Computed values

a mean-field microkinetic model on RPBE//rev-vdW-DF2 (worse than guessing on published processes) run on thermal ALD of RuAl on Al-terminated RuAl(100) from RuO4, then Al(CH3)3, then H2, doses: 10 Pa for 2 s then 100 Pa for 10 s then 100 Pa for 10 s, with 5 s purges (remark: this model missed its lab check; saturation is unsure, as dense layers rebuild the surface; no growth of RuAl, with solid Al2O3 favoured; that may be false, as this functional puts deposition too far uphill) finished: net Al growth per cycle (100 °C) = 0.00 atoms/nm², net Ru growth per cycle (100 °C) = 0.00 atoms/nm², net Al growth per cycle (200 °C) = 0.00 atoms/nm², net Ru growth per cycle (200 °C) = 0.00 atoms/nm²
a mean-field microkinetic model on rev-vdW-DF2 (worse than guessing on published processes) run on three-pulse thermal ALD process for NiAl with NiCl₂ first, AlI₃ second and H₂ third on Al- and Ni-co-terminated NiAl(110), doses: 10 Pa for 2 s then 100 Pa for 10 s then 100 Pa for 10 s, with 5 s purges (remark: this model missed its lab check; growth from the precursor alone may be false; self-limited growth, off the film's composition; growth may be false, as a reactant would probably just condense) finished: net Al growth per cycle (200 °C) = 0.00 atoms/nm², net Ni growth per cycle (200 °C) = 0.96 atoms/nm²
a mean-field microkinetic model on rev-vdW-DF2 (worse than guessing on published processes) run on thermal ALD of CoAl on Al/Co-terminated CoAl(110) from CoCp2, then AlCl3, then H2, doses: 10 Pa for 2 s then 100 Pa for 10 s then 100 Pa for 10 s, with 5 s purges (remark: this model missed its lab check; the model has no sink for the precursor's carbon, so any that stays limits growth; no growth of CoAl; that may be false, as this functional puts deposition too far uphill; not yet steady) finished: net Al growth per cycle (100 °C) = 0.00 atoms/nm², net Co growth per cycle (100 °C) = 0.012 atoms/nm², net Al growth per cycle (300 °C) = 0.00 atoms/nm², net Co growth per cycle (300 °C) = 0.015 atoms/nm²
a mean-field microkinetic model on optB88-vdW//rev-vdW-DF2 (worse than guessing on published processes) run on thermal ALD of Al3Sc on Al/Sc-terminated Al3Sc(111) from Sc(Me-amd)3, then AlH3(N(CH3)3), doses: 10 Pa for 2 s then 100 Pa for 10 s, with 5 s purges, Me-amd: N,N'-dimethylacetamidinate (remark: this model missed its lab check; the precursor already loosens a ligand as it lands; the model has no sink for the precursor's carbon, so any that stays limits growth; saturation is unsure, as dense layers rebuild the surface; no growth of Al3Sc, with solid AlN favoured; that may be false, as this functional puts deposition too far uphill; the co-reactant alone keeps depositing its own metal) finished: net Al growth per cycle (200 °C) = 0.00 atoms/nm², net Sc growth per cycle (200 °C) = 0.00 atoms/nm², net Al growth per cycle (400 °C) = 0.00 atoms/nm², net Sc growth per cycle (400 °C) = 0.00 atoms/nm²
a mean-field microkinetic model on r²SCAN+rVV10//rev-vdW-DF2 (worse than guessing on published processes) run on thermal ALD of CuAl2 on Al-terminated θ-CuAl2(001) from Cu(hfac)2, then Al(CH3)3, then H2, doses: 10 Pa for 2 s then 100 Pa for 10 s then 100 Pa for 10 s, with 5 s purges, hfac: hexafluoroacetylacetonate (remark: this model missed its lab check; the precursor already loosens a ligand as it lands; the model has no sink for the precursor's carbon, so any that stays limits growth; saturation is unsure, as dense layers rebuild the surface; no growth of CuAl2, with solid C favoured; that may be false, as this functional puts deposition too far uphill) finished: net Al growth per cycle (200 °C) = 0.00 atoms/nm², net Cu growth per cycle (200 °C) = 0.00 atoms/nm²